Computed values

vacuum-separated ZrO₂ (011) slab containing 8 cation planes and constructed from the non-centrosymmetric orthorhombic structure (space group Pca2_1), polar axis c, in-plane lattice relaxed, with areas as cut, with 1 × (OH⁻ added on the positive face and H⁺ added on the negative face) per 38 Å² cell; HSE06 on r²SCAN+rVV10 geometries (remark: not checked against measurements); γ_surf (mean of both faces, relative to the crystal and free H2O at 0 K): 1.01 J m-2; total energy referenced to the bulk monoclinic (P21/c) crystal and isolated H₂O molecules at T = 0 K: 360.1 meV per cation; E_rel of the parent crystal (reference: bulk monoclinic P21/c): 62.7 meV per cation
a free-standing (001) film of 6 cation layers cut from tetragonal (P42/nmc) HfO2, indexed on a 3.6 × 3.6 × 5.2 Å cell, at +1.5% biaxial strain, bare; PBEsol on r²SCAN+rVV10 geometries (remark: not checked against measurements; it may have no barrier to the lower form; only metastable); γ_surf (mean of both faces, relative to the equally strained crystal): 1.35 J m-2; E − E_bulk(monoclinic P21/c, unstrained): 529.4 meV per cation; absolute difference in E_vac between the top and bottom surfaces: 0.00 eV
antipolar o-Hf₀.₅Zr₀.₅O₂ (201) film (Pbca, freestanding, 5 cation layers thick), orientation given in the axes of a 10.0 × 5.2 × 5.1 Å cell, Hf planes alternating with Zr planes, both faces clean; LDA on r²SCAN+rVV10 geometries (remark: not checked against measurements; it may have no barrier to the lower form; only metastable); γ_surf (mean of both faces): 1.76 J m-2; relative energy ΔE referenced to monoclinic P21/c bulk: 847.2 meV per cation; absolute difference in E_vac between the top and bottom surfaces: 0.28 eV